NiSb₂Te₄, freestanding sheet, +1% in-plane biaxial strain by DFT (PBEsol) → work function 4.36 eV
tungsten diselenide, freestanding sheet, uniaxial strain εyy = +1.5%, y in-plane and ⊥ shortest lattice vector by DFT-LDA → work function 5.08 eV
TaWSe₄, freestanding sheet, uniaxial strain εyy = +1%, y in-plane and ⊥ shortest lattice vector by DFT (PBE) → work function 5.31 eV
MoSnSSe₃, freestanding sheet by DFT (PBE) (remark: doubtful) → work function 5.21 eV
tantalum(IV) sulfide, freestanding sheet by DFT (PBEsol) → work function 5.94 eV
GeSc2Te4, sheet by rev-vdW-DF2 (remark: doubtful) → work function 5.05 eV
titanium(III) oxychloride, freestanding sheet, in the unit cell of VOCl by r2SCAN meta-GGA → work function 4.51 eV
HfTiSe2Te2, sheet by r2SCAN meta-GGA (remark: doubtful) → work function 5.04 eV